compound	space group	system	functional	remark	net spin moment [μB per atom]
monoclinic Cl1 Co1 F1	P21/m, no. 11	-	r²SCAN+rVV10	-	1.0
orthorhombic Cu2 O6 Si1 Sn1	Pmm2, no. 25	+0.75% shear strain between [100] and [010]	DFT (r2SCAN)	not the ground state; doubtful: it relaxed to a cell whose proportions differ from the given one's by over 8%	0.2
monoclinic Fe1 Rh10 Ru1	C2/m, no. 12	-	AM05	not the ground state	0.3
tetragonal F2 Mn1 O2 Sr2	I4/mmm, no. 139	on the lattice of Sr2CuO2F2	MS-B86bl	-	0.4
orthorhombic Al2 Co2 Pb1 Si1	Imma, no. 74	-	hybrid DFT (HSE06)	-	0.2
monoclinic Cr2 Hf2 N6 Nb1 Ti1	C2, no. 5	-	hybrid DFT (HSE06)	-	0.4
trigonal Co1 Ni3 Pt2	P3m1, no. 156	-	hybrid DFT (HSE06)	-	0.9
CoPdNi4	P2/m	-	WC	-	0.8
ScTiFe4	F-43m	-	r²SCAN+rVV10	doubtful	1.1
LiBa2TiO6	Fm-3m	on the lattice of LiBa2RuO6	WC	doubtful: a missing or small moment may come from starting with too little spin, or none	0.0
trigonal Eu1 Sn2	P-3m1, no. 164	-	HISS	doubtful: it relaxed to a cell whose proportions differ from the given one's by over 8%	2.3
tetragonal Ag2 Rh3 Zn1	P4/mmm, no. 123	-	LAK	-	0.3